compound, system, functional, remark, Hf–O bond length [Å], smallest bonded Hf–C distance [Å], max. Hf-C bond distance [Å], d(Hf–O_surf) [Å], height above the topmost non-hydrogen atom of the adsorbate-free surface [Å]
amorphous Al2O3 with a surface OH density of 7.2 nm⁻², "Hf atom (bonded to O and 11 C, and to O of the surface) of intact adsorbed Hf(MeCp)2Me(OMe), surface coverage 0.45 nm⁻²", r²SCAN+rVV10, "one small patch, and a learned potential made the glass; the surface is metastable, as it has a lower form; a bond of the surface opens", 2.22, 2.30, 2.60, 2.22, 1.6